{"formula": "free-standing (110) slab of tetragonal (P42/nmc) HfO2 with 6 cation layers", "case": "indexed in a 3.6 × 3.6 × 5.2 Å basis, double-sided HF adsorption, 1 per side per 26 Å² cell", "xc": "HSE06 on r2SCAN+rVV10 geometries", "remark": "not checked against measurements; it may have no barrier to the lower form; the bare film was held to its symmetry; only metastable", "energy change from the bare film (per HF taken up, negative if favorable) [eV]": -2.207}
{"formula": "vacuum-separated ZrO2 (001) slab containing 4 cation planes and constructed from the non-centrosymmetric orthorhombic structure (space group Pca2_1)", "case": "polar axis along c, 2 H2O adsorbed on each surface and 1 H⁺ transferred from the positive to the negative surface per 27 Å² cell", "xc": "r2SCAN+rVV10", "remark": "not checked against measurements; rough, as the bare film leaves this phase", "energy change from the bare film (per cell, taking up H2O, negative if favorable) [eV]": -6.394}
{"formula": "vacuum-separated Hf0.5Zr0.5O2 (010) slab containing 2 cation planes and constructed from the non-centrosymmetric orthorhombic structure (space group Pca2_1)", "case": "polar axis [001], Hf planes alternating with Zr planes, O → 2 F substitution at a coverage of 2 per 27 Å² on each surface", "xc": "PBEsol on r2SCAN+rVV10 geometries", "remark": "not checked against measurements; it may have no barrier to the lower form; rough, as the bare film leaves this phase; only metastable", "energy change from the bare film (per O replaced by 2 F, taking up HF and giving off H2O, negative if favorable) [eV]": -2.024}